Simulation summary

Task: estimate the HSE06 + spin-orbit coupling result for n-type conduction in Bi3SeS3 [P21/m].
Answer: highest power factor over relaxation time (300 K) 0.078 ×10¹⁰ W/(m K² s), highest power factor over relaxation time (600 K) 0.49 ×10¹⁰ W/(m K² s) and highest power factor over relaxation time (900 K) 2.0 ×10¹⁰ W/(m K² s)

Q: What does HSE06 + spin-orbit coupling give for n-type conduction in YPdAs [Pnma]?
A: The highest power factor over relaxation time (with a coefficient of at least 100 microvolt per K, 300 K) is 8.5 ×10¹⁰ W/(m K² s).